compound & case & theory & remark & shortest N–H bond [angstrom] & largest bonded N–H distance [angstrom] & r(N-Si) [angstrom] & shortest donated H-bond distance d(H···N) [angstrom] & H···acceptor distance of the hydrogen bond donated to Cl [angstrom] \\
\hline
β-Si₃N₄(101̄0) (4.5 NH₂/nm², 4.5 NH/nm²) & surface N atom (bonded to 3 H and Si; donating an H bond to Cl, donating 2 H bonds to N; level with the adsorbate-free surface's top heavy atom) beside reacted HCl (split into Cl (with no bond to the surface) and H (on N)), surface concentration Γ = 0.76 nm⁻² & r²SCAN+rVV10 & other products may be lower & 1.03 & 1.05 & 1.82 & 1.90 & 2.08 \\